Si(100)-(2×1), with one OH and one H on each dimer, and every OH on the same side of the row, band of the Hf-O stretch of O bonded to Hf and Si (mixed with the motion of the slab's own bonds; one mode per cell) at the reacting site after the step O-H* + Hf(NEtMe)4 → O-Hf(NEtMe)3* + HNEtMe, 1.2 nm² cell
functional: r²SCAN+rVV10
remark: the product may have lower forms
harmonic wavenumber: 472 cm-1
harmonic wavenumber with D in place of H: 474 cm-1

gaseous NH3, name: ammonia
functional: ωB97X-D3(BJ)
harmonic wavenumber (mode 1 of 6 in ascending order): 1032 cm-1
harmonic wavenumber (mode 2 of 6 in ascending order): 1677 cm-1
harmonic wavenumber (mode 3 of 6 in ascending order): 1677 cm-1
harmonic wavenumber (mode 4 of 6 in ascending order): 3509 cm-1
harmonic wavenumber (mode 5 of 6 in ascending order): 3632 cm-1
harmonic wavenumber (mode 6 of 6 in ascending order): 3632 cm-1

alpha-quartz SiO2 [P3221], C on Si's site next to a vacancy of O, charge +2, C1 symmetry, local vibrational mode: the highest of 2 found about its light atoms, mainly a stretch of O-C
functional: HSE06 at r²SCAN's lattice
remark: its lab check passed, but had no case like this; further local modes may be missing
harmonic wavenumber: 1582 cm-1

uncovered (111) face of copper, band of the up-and-down vibration of H bonded to three Cu (one mode per cell) at the reacting site after the step EtSH → SEt* + H* (EtSH dissociates at a bond to H), 0.9 nm² cell
functional: rev-vdW-DF2
remark: such values missed their lab check in r2SCAN+rVV10; the product may have lower forms
harmonic wavenumber: 1081 cm-1